Calculated properties

According to PBEsol+D3, the (010) surface of BeCd4Se2Te3 [Cm] (4.3 Å film) (remark: doubtful: it includes the strain energy of another functional's geometry) has a surface energy per unit area of 0.47 J m⁻². At the PBEsol level, the (11-20) surface of CuBi [P63/mmc] (8.7 Å film) shows a surface energy per unit area of 0.70 J m⁻². At the PBE level, the (10-10) surface of Ta2NbN3 [P-62c] (9.1 Å film) shows a surface energy per unit area of 3.03 J m⁻². At the SevenNet-l3i5 (machine-learned potential) level, the (100) surface of rutile SnO2 [P42/mnm] (12.1 Å film) shows a surface energy per unit area of 1.09 J m⁻².